DFT results

Formula  Symmetry  Theory  Result
Bi2CuFeO6  R3  r2SCAN+U  minimum optical phonon frequency at q = 0 81 cm-1
orthorhombic FeAs₂S₄  Pnma  r²SCAN  minimum optical phonon frequency at q = 0 38 cm-1
hexagonal ordered GaSe₀.₇₅S₀.₂₅  P6₃mc  r2SCAN+D4  minimum optical phonon frequency at q = 0 12 cm-1; ω_max(Γ) with LO–TO splitting 334 cm-1; largest principal static dielectric constant 10.1
MgMnF5  C2/c  r2SCAN+U  minimum optical phonon frequency at q = 0 -64 cm-1
Al3CrO6  R3  r²SCAN  minimum optical phonon frequency at q = 0 290 cm-1
sulvanite NbCu₃Te₄  P-43m  r2SCAN+rVV10  minimum optical phonon frequency at q = 0 65 cm-1; ω_max(Γ) with LO–TO splitting 266 cm-1; mean polar phonon frequency 120 cm-1
tetragonal VFeSbO₆  P4₂nm  r²SCAN  minimum optical phonon frequency at q = 0 116 cm-1
monoclinic Al₄Gd₄O₁₁  Pm  r2SCAN+rVV10  minimum optical phonon frequency at q = 0 88 cm-1